Calculated properties

Formula; Symmetry; Theory; Result
orthorhombic Fe₂YCaO₆; Pmn2₁, no. 31; r²SCAN+U; energy separation to the next valence band of the same spin 0.20 eV
Cs3CeBi2S6; C2/m; r²SCAN+rVV10; "energy separation to the next valence band of the same spin 1.61 eV; magnitude of the VBM offset between spin channels 1.63 eV"
monoclinic NpPdI₆; C2/m, no. 12; r²SCAN+rVV10; energy separation to the next valence band of the same spin 0.02 eV
monoclinic V₃CrO₉; C2/c, no. 15; r²SCAN+U; energy separation to the next valence band of the same spin 0.04 eV
double perovskite OsSm₂LiO₆; -; DFT (r2SCAN); energy separation to the next valence band of the same spin 0.11 eV
triclinic MnHg₂RbCl₈; P-1, no. 2; r²SCAN+U+rVV10; energy separation to the next valence band of the same spin 0.14 eV
monoclinic CrSbO₅; C2/c, no. 15; r²SCAN+U; energy separation to the next valence band of the same spin 0.00 eV
triclinic CuSeO₄·5H₂O; P-1, no. 2; r²SCAN+rVV10; "energy separation to the next valence band of the same spin 0.24 eV; magnitude of the VBM offset between spin channels 0.62 eV"